Relaxed structures from a DFT study of a neutral Te atom on Si's site in clean Si(001)-2×1, strained by +1.5% in its plane

They can include metastable forms and reference structures, such as a clean host or a free molecule. Learned potentials proposed many of the starting structures, and made any amorphous part.

A slab (H32Si223Te), relaxed in r2SCAN+rVV10 with the first 64 atoms held:
256
Lattice="15.6054 0 0 0 15.6054 0 0 0 30" pbc="T T F"
H 1.144 1.951 6
H 2.758 1.951 6
H 5.045 1.951 6
H 6.659 1.951 6
H 8.946 1.951 6
H 10.56 1.951 6
H 12.848 1.951 6
H 14.462 1.951 6
H 1.144 5.852 6
H 2.758 5.852 6
H 5.045 5.852 6
H 6.659 5.852 6
H 8.946 5.852 6
H 10.56 5.852 6
H 12.848 5.852 6
H 14.462 5.852 6
H 1.144 9.753 6
H 2.758 9.753 6
H 5.045 9.753 6
H 6.659 9.753 6
H 8.946 9.753 6
H 10.56 9.753 6
H 12.848 9.753 6
H 14.462 9.753 6
H 1.144 13.655 6
H 2.758 13.655 6
H 5.045 13.655 6
H 6.659 13.655 6
H 8.946 13.655 6
H 10.56 13.655 6
H 12.848 13.655 6
H 14.462 13.655 6
Si 0 1.951 6.955
Si 3.901 1.951 6.955
Si 7.803 1.951 6.955
Si 11.704 1.951 6.955
Si 0 5.852 6.955
Si 3.901 5.852 6.955
Si 7.803 5.852 6.955
Si 11.704 5.852 6.955
Si 0 9.753 6.955
Si 3.901 9.753 6.955
Si 7.803 9.753 6.955
Si 11.704 9.753 6.955
Si 0 13.655 6.955
Si 3.901 13.655 6.955
Si 7.803 13.655 6.955
Si 11.704 13.655 6.955
Si 0 0 8.3
Si 3.901 0 8.3
Si 7.803 0 8.3
Si 11.704 0 8.3
Si 0 3.901 8.3
Si 3.901 3.901 8.3
Si 7.803 3.901 8.3
Si 11.704 3.901 8.3
Si 0 7.803 8.3
Si 3.901 7.803 8.3
Si 7.803 7.803 8.3
Si 11.704 7.803 8.3
Si 0 11.704 8.3
Si 3.901 11.704 8.3
Si 7.803 11.704 8.3
Si 11.704 11.704 8.3
Si 1.951 0 9.64
Si 5.852 0 9.646
Si 9.754 0 9.639
Si 13.654 0 9.646
Si 1.95 3.902 9.639
Si 5.852 3.902 9.646
Si 9.753 3.901 9.638
Si 13.654 3.902 9.646
Si 1.951 7.803 9.639
Si 5.853 7.802 9.646
Si 9.754 7.803 9.638
Si 13.654 7.803 9.646
Si 1.95 11.704 9.64
Si 5.852 11.704 9.646
Si 9.753 11.704 9.638
Si 13.654 11.704 9.646
Si 1.951 1.952 10.98
Si 5.853 1.951 10.992
Si 9.754 1.951 10.978
Si 13.654 1.951 10.992
Si 1.951 5.852 10.98
Si 5.853 5.852 10.992
Si 9.754 5.852 10.978
Si 13.654 5.852 10.992
Si 1.951 9.753 10.98
Si 5.853 9.753 10.991
Si 9.754 9.753 10.978
Si 13.654 9.753 10.992
Si 1.95 13.654 10.981
Si 5.853 13.654 10.992
Si 9.753 13.654 10.978
Si 13.653 13.654 10.991
Si 0.006 1.952 12.329
Si 3.896 1.952 12.329
Si 7.812 1.951 12.329
Si 11.695 1.952 12.329
Si 0.006 5.853 12.329
Si 3.895 5.852 12.329
Si 7.812 5.853 12.329
Si 11.695 5.852 12.33
Si 0.007 9.752 12.329
Si 3.895 9.753 12.328
Si 7.812 9.753 12.329
Si 11.695 9.753 12.329
Si 0.004 13.653 12.329
Si 3.896 13.654 12.329
Si 7.812 13.654 12.329
Si 11.694 13.654 12.329
Si 0.006 0 13.67
Si 3.891 0.001 13.67
Si 7.813 0 13.673
Si 11.687 0 13.671
Si 0.011 3.903 13.673
Si 3.897 3.903 13.674
Si 7.821 3.902 13.672
Si 11.695 3.902 13.674
Si 0.005 7.802 13.674
Si 3.889 7.803 13.672
Si 7.813 7.803 13.674
Si 11.687 7.803 13.673
Si 0.009 11.702 13.673
Si 3.896 11.702 13.673
Si 7.82 11.703 13.672
Si 11.693 11.703 13.674
Si 5.851 0.001 14.992
Si 9.75 0 15.044
Si 13.648 0 14.988
Si 1.954 3.901 15.037
Si 5.862 3.903 14.993
Si 9.758 3.901 15.046
Si 13.656 3.903 14.995
Si 1.948 7.803 15.037
Si 5.851 7.804 14.993
Si 9.749 7.804 15.046
Si 13.646 7.802 14.993
Si 1.953 11.705 15.034
Si 5.862 11.703 14.992
Si 9.756 11.703 15.046
Si 13.653 11.699 14.996
Si 1.948 15.603 15.032
Si 13.651 1.949 16.324
Si 5.86 1.953 16.325
Si 5.861 5.855 16.327
Si 13.647 5.855 16.329
Si 13.64 9.747 16.333
Si 5.858 9.754 16.328
Si 5.858 13.654 16.323
Si 13.654 13.655 16.32
Si 1.95 1.947 16.385
Si 9.756 1.95 16.4
Si 1.95 5.853 16.391
Si 9.756 5.852 16.402
Si 1.943 9.756 16.386
Si 9.751 9.753 16.404
Si 1.955 13.655 16.388
Si 9.754 13.655 16.399
Si 3.939 1.942 17.689
Si 7.771 1.947 17.713
Si 11.743 1.945 17.711
Si 15.569 1.943 17.693
Si 3.943 5.852 17.696
Si 7.772 5.857 17.715
Si 11.737 5.852 17.719
Si 15.566 5.852 17.698
Si 11.729 9.747 17.726
Si 3.933 9.77 17.687
Si 7.768 9.756 17.718
Si 15.561 9.752 17.696
Si 3.943 13.657 17.696
Si 7.766 13.658 17.707
Si 11.744 13.655 17.702
Si 15.572 13.654 17.69
Si 3.991 0 19.041
Si 3.923 3.892 19.028
Si 15.529 3.895 19.029
Si 3.959 7.817 19.017
Si 15.558 7.803 19.04
Si 3.93 11.712 19.044
Si 15.528 11.705 19.032
Si 15.583 15.598 19.037
Si 7.78 -0.001 19.058
Si 7.746 3.905 19.054
Si 11.746 3.898 19.053
Si 7.779 7.804 19.067
Si 11.749 7.793 19.084
Si 7.73 11.711 19.056
Si 11.737 11.709 19.052
Si 11.78 15.598 19.053
Si 1.918 3.891 20.258
Si 9.743 3.863 20.298
Si 1.969 7.809 20.252
Si 1.915 11.706 20.262
Si 9.732 11.747 20.281
Si 1.992 15.601 20.258
Si 9.785 15.596 20.291
Si 9.753 7.828 20.363
Si 5.887 0.002 20.509
Si 5.819 3.859 20.478
Si 13.642 3.889 20.499
Si 13.674 7.796 20.511
Si 5.86 7.852 20.471
Si 5.818 11.724 20.503
Si 13.636 11.71 20.495
Si 13.697 15.59 20.493
Si 1.922 5.854 21.549
Si 1.963 1.944 21.575
Si 9.79 1.925 21.602
Si 9.893 5.807 21.572
Si 1.947 9.753 21.571
Si 9.767 9.822 21.604
Si 1.956 13.655 21.579
Si 9.762 13.669 21.613
Si 5.641 5.864 21.744
Si 5.873 1.941 21.918
Si 13.681 1.933 21.873
Si 13.663 5.834 21.885
Si 5.837 9.778 21.893
Si 13.659 9.762 21.878
Si 13.664 13.648 21.89
Si 5.86 13.666 21.906
Si 3.792 1.842 23.117
Si 11.637 1.816 23.092
Si 0.131 2.04 23.102
Si 7.965 1.989 23.104
Si 0.117 5.747 23.107
Si 3.711 5.966 23.119
Si 3.77 9.658 23.11
Si 11.613 9.69 23.126
Si 0.115 9.854 23.109
Si 7.888 10.011 23.116
Si 0.123 13.552 23.11
Si 7.924 13.567 23.127
Si 11.609 13.744 23.117
Si 3.787 13.761 23.114
Te 7.861 5.795 23.239
Si 11.633 5.902 23.169
Si 9.059 8.128 23.587
Si 10.779 3.832 23.801
Si 2.889 3.885 23.831
Si 0.989 7.804 23.838
Si 2.902 11.713 23.837
Si 10.702 11.722 23.794
Si 1.005 15.598 23.842
Si 8.859 15.574 23.761
Si 0.668 3.894 24.514
Si 3.216 7.818 24.542
Si 0.677 11.702 24.518
Si 3.231 15.603 24.532
Si 11.063 15.593 24.527
Si 11.132 7.825 24.565
Si 8.491 11.77 24.585
Si 8.624 3.618 24.741

A slab (H32Si223Te), relaxed in r2SCAN+rVV10 with the first 64 atoms held:
256
Lattice="15.6054 0 0 0 15.6054 0 0 0 30" pbc="T T F"
H 1.144 1.951 6
H 2.758 1.951 6
H 5.045 1.951 6
H 6.659 1.951 6
H 8.946 1.951 6
H 10.56 1.951 6
H 12.848 1.951 6
H 14.462 1.951 6
H 1.144 5.852 6
H 2.758 5.852 6
H 5.045 5.852 6
H 6.659 5.852 6
H 8.946 5.852 6
H 10.56 5.852 6
H 12.848 5.852 6
H 14.462 5.852 6
H 1.144 9.753 6
H 2.758 9.753 6
H 5.045 9.753 6
H 6.659 9.753 6
H 8.946 9.753 6
H 10.56 9.753 6
H 12.848 9.753 6
H 14.462 9.753 6
H 1.144 13.655 6
H 2.758 13.655 6
H 5.045 13.655 6
H 6.659 13.655 6
H 8.946 13.655 6
H 10.56 13.655 6
H 12.848 13.655 6
H 14.462 13.655 6
Si 0 1.951 6.955
Si 3.901 1.951 6.955
Si 7.803 1.951 6.955
Si 11.704 1.951 6.955
Si 0 5.852 6.955
Si 3.901 5.852 6.955
Si 7.803 5.852 6.955
Si 11.704 5.852 6.955
Si 0 9.753 6.955
Si 3.901 9.753 6.955
Si 7.803 9.753 6.955
Si 11.704 9.753 6.955
Si 0 13.655 6.955
Si 3.901 13.655 6.955
Si 7.803 13.655 6.955
Si 11.704 13.655 6.955
Si 0 0 8.3
Si 3.901 0 8.3
Si 7.803 0 8.3
Si 11.704 0 8.3
Si 0 3.901 8.3
Si 3.901 3.901 8.3
Si 7.803 3.901 8.3
Si 11.704 3.901 8.3
Si 0 7.803 8.3
Si 3.901 7.803 8.3
Si 7.803 7.803 8.3
Si 11.704 7.803 8.3
Si 0 11.704 8.3
Si 3.901 11.704 8.3
Si 7.803 11.704 8.3
Si 11.704 11.704 8.3
Si 1.951 0 9.64
Si 5.852 0 9.646
Si 9.754 0 9.639
Si 13.654 0 9.646
Si 1.95 3.901 9.64
Si 5.852 3.901 9.646
Si 9.753 3.901 9.639
Si 13.654 3.901 9.646
Si 1.951 7.803 9.64
Si 5.852 7.803 9.646
Si 9.754 7.803 9.638
Si 13.655 7.803 9.646
Si 1.95 11.704 9.639
Si 5.852 11.704 9.645
Si 9.753 11.704 9.638
Si 13.654 11.704 9.646
Si 1.951 1.951 10.981
Si 5.853 1.951 10.992
Si 9.754 1.951 10.979
Si 13.654 1.951 10.992
Si 1.951 5.852 10.981
Si 5.853 5.852 10.992
Si 9.754 5.852 10.979
Si 13.654 5.852 10.992
Si 1.95 9.753 10.98
Si 5.853 9.753 10.991
Si 9.753 9.753 10.978
Si 13.654 9.753 10.992
Si 1.95 13.654 10.981
Si 5.853 13.654 10.992
Si 9.753 13.655 10.978
Si 13.653 13.655 10.991
Si 7.811 1.95 12.329
Si 0.007 1.95 12.33
Si 3.896 1.952 12.33
Si 11.696 1.951 12.329
Si 0.007 5.853 12.33
Si 3.895 5.852 12.33
Si 7.812 5.853 12.329
Si 11.695 5.852 12.33
Si 0.007 9.753 12.329
Si 3.895 9.755 12.328
Si 7.811 9.753 12.328
Si 11.695 9.754 12.329
Si 0.004 13.653 12.329
Si 3.895 13.654 12.329
Si 7.812 13.654 12.328
Si 11.695 13.654 12.329
Si 3.89 0 13.671
Si 7.813 -0.001 13.673
Si 11.688 0 13.671
Si 0.012 3.902 13.673
Si 3.896 3.902 13.675
Si 7.821 3.901 13.672
Si 11.696 3.901 13.674
Si 0.006 7.804 13.674
Si 3.888 7.804 13.671
Si 7.813 7.803 13.673
Si 11.688 7.804 13.672
Si 0.008 11.703 13.673
Si 3.894 11.704 13.675
Si 7.819 11.703 13.671
Si 11.693 11.704 13.674
Si 0.006 15.603 13.672
Si 5.851 -0.001 14.992
Si 9.75 -0.002 15.043
Si 1.954 3.901 15.039
Si 5.862 3.902 14.992
Si 9.758 3.901 15.043
Si 13.657 3.902 14.995
Si 1.948 7.805 15.037
Si 5.85 7.805 14.991
Si 9.751 7.806 15.043
Si 13.646 7.803 14.993
Si 1.95 11.707 15.036
Si 5.86 11.704 14.991
Si 9.756 11.704 15.044
Si 13.653 11.7 14.996
Si 1.948 15.602 15.035
Si 13.648 15.603 14.991
Si 13.654 1.947 16.324
Si 5.859 1.95 16.325
Si 5.859 5.855 16.323
Si 13.652 5.855 16.327
Si 13.643 9.749 16.334
Si 5.856 9.754 16.327
Si 5.855 13.653 16.326
Si 13.653 13.653 16.325
Si 1.948 1.946 16.387
Si 9.758 1.949 16.397
Si 1.949 5.854 16.39
Si 9.76 5.854 16.396
Si 1.942 9.758 16.388
Si 9.753 9.755 16.402
Si 1.95 13.655 16.394
Si 9.753 13.654 16.399
Si 3.938 1.942 17.69
Si 7.773 1.943 17.708
Si 11.744 1.945 17.708
Si 15.569 1.943 17.698
Si 3.942 5.854 17.694
Si 7.774 5.863 17.704
Si 11.741 5.854 17.712
Si 15.568 5.855 17.7
Si 11.731 9.749 17.725
Si 3.932 9.771 17.688
Si 7.768 9.758 17.714
Si 15.563 9.753 17.701
Si 11.741 13.65 17.707
Si 3.94 13.652 17.7
Si 7.766 13.654 17.708
Si 15.567 13.656 17.701
Si 3.914 3.894 19.025
Si 7.742 3.908 19.036
Si 11.751 3.899 19.047
Si 15.53 3.898 19.03
Si 3.955 7.819 19.017
Si 15.562 7.805 19.046
Si 15.532 11.705 19.039
Si 3.976 15.603 19.04
Si 15.572 15.603 19.048
Si 7.781 7.806 19.058
Si 11.763 7.794 19.075
Si 3.93 11.708 19.051
Si 7.729 11.707 19.059
Si 11.738 11.705 19.063
Si 7.777 15.601 19.057
Si 11.783 15.597 19.051
Si 1.916 3.893 20.265
Si 9.734 3.868 20.275
Si 1.97 7.81 20.262
Si 9.764 7.817 20.338
Si 1.919 11.703 20.273
Si 9.727 11.724 20.29
Si 1.981 15.6 20.268
Si 9.785 15.566 20.283
Si 5.821 3.886 20.458
Si 13.645 3.902 20.498
Si 13.678 7.798 20.514
Si 5.862 7.858 20.461
Si 5.822 11.719 20.509
Si 13.641 11.709 20.503
Si 5.879 15.593 20.498
Si 13.685 15.599 20.511
Si 1.949 1.944 21.575
Si 9.815 1.917 21.558
Si 9.899 5.813 21.555
Si 1.924 5.852 21.557
Si 1.955 9.752 21.581
Si 9.779 9.791 21.614
Si 9.773 13.646 21.631
Si 1.96 13.653 21.583
Si 5.65 5.88 21.736
Si 5.827 1.954 21.864
Si 13.649 1.952 21.883
Si 13.649 5.845 21.893
Si 5.843 9.77 21.899
Si 13.671 9.761 21.885
Si 13.674 13.648 21.898
Si 5.855 13.662 21.907
Si 7.913 1.816 23.046
Si 3.776 1.851 23.113
Si 11.596 1.941 23.148
Si 0.114 2.043 23.106
Si 0.111 5.755 23.104
Si 3.723 5.974 23.117
Si 3.779 9.659 23.116
Si 11.626 9.673 23.134
Si 0.126 9.852 23.118
Si 7.901 9.976 23.132
Si 7.913 13.517 23.145
Si 0.134 13.553 23.116
Si 11.623 13.736 23.132
Si 3.788 13.76 23.116
Te 7.88 5.79 23.225
Si 11.615 5.813 23.172
Si 9.394 3.44 23.74
Si 9.111 8.133 23.669
Si 1.007 0 23.828
Si 2.894 3.902 23.816
Si 1.003 7.803 23.83
Si 2.921 11.711 23.84
Si 10.72 11.708 23.82
Si 8.92 15.483 23.761
Si 3.232 0.003 24.53
Si 11.101 0.023 24.509
Si 0.674 3.902 24.507
Si 3.23 7.819 24.55
Si 11.207 7.773 24.548
Si 0.697 11.703 24.523
Si 11.443 3.861 24.647
Si 8.498 11.733 24.598

A slab (H32Si223Te), relaxed in r2SCAN+rVV10 with the first 64 atoms held:
256
Lattice="15.6054 0 0 0 15.6054 0 0 0 30" pbc="T T F"
H 1.144 1.951 6
H 2.758 1.951 6
H 5.045 1.951 6
H 6.659 1.951 6
H 8.946 1.951 6
H 10.56 1.951 6
H 12.848 1.951 6
H 14.462 1.951 6
H 1.144 5.852 6
H 2.758 5.852 6
H 5.045 5.852 6
H 6.659 5.852 6
H 8.946 5.852 6
H 10.56 5.852 6
H 12.848 5.852 6
H 14.462 5.852 6
H 1.144 9.753 6
H 2.758 9.753 6
H 5.045 9.753 6
H 6.659 9.753 6
H 8.946 9.753 6
H 10.56 9.753 6
H 12.848 9.753 6
H 14.462 9.753 6
H 1.144 13.655 6
H 2.758 13.655 6
H 5.045 13.655 6
H 6.659 13.655 6
H 8.946 13.655 6
H 10.56 13.655 6
H 12.848 13.655 6
H 14.462 13.655 6
Si 0 1.951 6.955
Si 3.901 1.951 6.955
Si 7.803 1.951 6.955
Si 11.704 1.951 6.955
Si 0 5.852 6.955
Si 3.901 5.852 6.955
Si 7.803 5.852 6.955
Si 11.704 5.852 6.955
Si 0 9.753 6.955
Si 3.901 9.753 6.955
Si 7.803 9.753 6.955
Si 11.704 9.753 6.955
Si 0 13.655 6.955
Si 3.901 13.655 6.955
Si 7.803 13.655 6.955
Si 11.704 13.655 6.955
Si 0 0 8.3
Si 3.901 0 8.3
Si 7.803 0 8.3
Si 11.704 0 8.3
Si 0 3.901 8.3
Si 3.901 3.901 8.3
Si 7.803 3.901 8.3
Si 11.704 3.901 8.3
Si 0 7.803 8.3
Si 3.901 7.803 8.3
Si 7.803 7.803 8.3
Si 11.704 7.803 8.3
Si 0 11.704 8.3
Si 3.901 11.704 8.3
Si 7.803 11.704 8.3
Si 11.704 11.704 8.3
Si 1.951 0 9.64
Si 5.852 0 9.646
Si 9.754 0 9.639
Si 13.654 0 9.646
Si 1.95 3.901 9.64
Si 5.852 3.901 9.646
Si 9.753 3.901 9.639
Si 13.654 3.901 9.646
Si 1.951 7.803 9.639
Si 5.852 7.803 9.646
Si 9.754 7.803 9.638
Si 13.655 7.803 9.646
Si 1.951 11.704 9.64
Si 5.852 11.704 9.645
Si 9.753 11.704 9.638
Si 13.654 11.704 9.646
Si 1.951 1.951 10.981
Si 5.853 1.951 10.992
Si 9.754 1.951 10.979
Si 13.655 1.951 10.992
Si 1.951 5.852 10.98
Si 5.852 5.852 10.992
Si 9.754 5.852 10.979
Si 13.655 5.852 10.993
Si 1.951 9.753 10.98
Si 5.852 9.753 10.991
Si 9.753 9.753 10.978
Si 13.654 9.753 10.992
Si 1.95 13.654 10.981
Si 5.852 13.655 10.991
Si 9.753 13.655 10.978
Si 13.653 13.655 10.991
Si 7.811 1.95 12.328
Si 0.007 1.95 12.33
Si 3.896 1.952 12.33
Si 11.696 1.951 12.329
Si 0.007 5.852 12.33
Si 3.895 5.852 12.33
Si 7.811 5.852 12.328
Si 11.696 5.852 12.329
Si 0.007 9.753 12.329
Si 3.895 9.754 12.329
Si 7.81 9.753 12.328
Si 11.695 9.754 12.328
Si 0.005 13.654 12.329
Si 3.895 13.654 12.33
Si 7.811 13.655 12.328
Si 11.695 13.655 12.329
Si 3.89 0.001 13.672
Si 7.812 -0.001 13.672
Si 11.689 0 13.672
Si 0.014 3.901 13.674
Si 3.896 3.902 13.675
Si 7.818 3.901 13.671
Si 11.696 3.902 13.674
Si 0.007 7.803 13.674
Si 3.888 7.803 13.672
Si 7.811 7.803 13.672
Si 11.69 7.804 13.672
Si 0.01 11.703 13.672
Si 3.893 11.704 13.674
Si 7.816 11.703 13.67
Si 11.693 11.704 13.673
Si 0.007 15.604 13.673
Si 5.851 -0.001 14.993
Si 9.75 -0.001 15.041
Si 1.955 3.901 15.041
Si 5.861 3.901 14.994
Si 9.756 3.901 15.041
Si 13.658 3.902 14.993
Si 1.949 7.805 15.039
Si 5.85 7.804 14.992
Si 9.75 7.805 15.041
Si 13.648 7.803 14.993
Si 1.951 11.708 15.038
Si 5.858 11.704 14.992
Si 9.754 11.704 15.041
Si 13.654 11.701 14.993
Si 1.949 15.603 15.037
Si 13.649 15.603 14.992
Si 13.658 1.949 16.324
Si 5.856 1.95 16.328
Si 5.855 5.854 16.326
Si 13.657 5.853 16.326
Si 5.851 9.754 16.327
Si 13.648 9.751 16.33
Si 5.851 13.654 16.327
Si 13.655 13.652 16.325
Si 1.95 1.947 16.389
Si 9.756 1.949 16.396
Si 1.951 5.854 16.392
Si 9.758 5.853 16.394
Si 1.944 9.758 16.389
Si 9.75 9.754 16.398
Si 1.951 13.656 16.395
Si 9.751 13.654 16.396
Si 3.938 1.94 17.697
Si 7.772 1.944 17.709
Si 11.744 1.946 17.702
Si 15.572 1.947 17.701
Si 3.941 5.855 17.701
Si 7.772 5.859 17.705
Si 11.741 5.852 17.705
Si 15.571 5.855 17.703
Si 3.931 9.771 17.694
Si 7.764 9.757 17.709
Si 11.732 9.751 17.713
Si 15.564 9.756 17.702
Si 11.738 13.649 17.701
Si 3.939 13.652 17.705
Si 7.763 13.653 17.707
Si 15.569 13.657 17.702
Si 15.577 -0.001 19.048
Si 3.912 3.894 19.031
Si 7.74 3.906 19.042
Si 11.757 3.899 19.042
Si 15.545 3.9 19.037
Si 3.943 7.819 19.026
Si 15.567 7.806 19.044
Si 15.543 11.707 19.042
Si 3.965 15.601 19.049
Si 11.785 15.598 19.043
Si 7.77 7.806 19.056
Si 11.77 7.796 19.06
Si 3.926 11.708 19.056
Si 7.721 11.705 19.055
Si 11.739 11.703 19.056
Si 7.768 15.599 19.059
Si 1.925 3.897 20.288
Si 9.741 3.867 20.275
Si 1.962 7.814 20.28
Si 9.768 7.82 20.313
Si 1.924 11.708 20.292
Si 9.721 11.714 20.278
Si 1.973 15.602 20.286
Si 9.786 15.564 20.273
Si 5.82 3.88 20.467
Si 13.65 3.903 20.492
Si 13.678 7.801 20.505
Si 5.853 7.857 20.468
Si 5.82 11.716 20.514
Si 13.642 11.71 20.494
Si 5.871 15.59 20.504
Si 13.684 15.602 20.502
Si 9.917 5.826 21.541
Si 1.949 1.946 21.591
Si 9.824 1.911 21.567
Si 1.925 5.859 21.572
Si 1.95 9.757 21.593
Si 9.777 9.781 21.615
Si 9.771 13.638 21.621
Si 1.953 13.657 21.597
Si 5.624 5.874 21.743
Si 5.806 1.949 21.875
Si 13.666 1.953 21.874
Si 13.666 5.848 21.883
Si 5.824 9.77 21.91
Si 13.683 9.762 21.872
Si 5.841 13.657 21.919
Si 13.682 13.652 21.886
Si 7.904 1.806 23.048
Si 3.764 1.848 23.133
Si 11.615 1.941 23.14
Si 0.115 2.044 23.111
Si 0.114 5.757 23.109
Si 3.71 5.968 23.138
Si 3.762 9.663 23.133
Si 11.641 9.682 23.12
Si 0.121 9.852 23.117
Si 7.894 9.978 23.13
Si 7.914 13.515 23.138
Si 0.125 13.559 23.12
Si 11.632 13.737 23.118
Si 3.772 13.754 23.132
Te 7.884 5.806 23.213
Si 11.63 5.827 23.154
Si 9.355 3.448 23.746
Si 9.096 8.134 23.723
Si 0.984 0.001 23.827
Si 2.884 3.896 23.813
Si 0.976 7.804 23.826
Si 2.895 11.711 23.832
Si 10.733 11.712 23.838
Si 8.928 15.479 23.784
Si 11.121 0.017 24.495
Si 0.662 3.902 24.519
Si 11.219 7.781 24.528
Si 0.668 11.704 24.528
Si 3.209 15.603 24.543
Si 11.413 3.874 24.613
Si 3.201 7.821 24.559
Si 8.503 11.735 24.593
